First-principles data

formula  system  functional  remark  free energy change ΔG for the reaction at 500 K, 1 bar [kJ mol⁻¹]  free energy change ΔG for the reaction at 700 K, 1 bar [kJ mol⁻¹]
the gas-phase reaction Ru(C2Me2)(CO)4 → Ru(CO)4 + butyne  C2Me2: 2-butyne, butyne: 2-butyne  ωB97M-V//PBE0-D3(BJ)  this method missed its lab check  19  -17
gas-phase reaction [Ba(OMe)2]2 → 2 Ba(OMe)2  -  ωB97M-V//PBE0-D3(BJ)  not checked against measurements  110  71
gas-phase reaction Fe(iPr-amd)2 + H2O → Fe(OH)(iPr-amd) + HiPr-amd  iPr-amd: N,N'-diisopropylacetamidinato  ωB97M-V//PBE0-D3(BJ)  not checked against measurements  7  -10
gas-phase reaction AlMeCl2(SMe2) → AlMeCl2 + Me2S  -  ωB97M-V//PBE0-D3(BJ)  this method missed its lab check  17  -16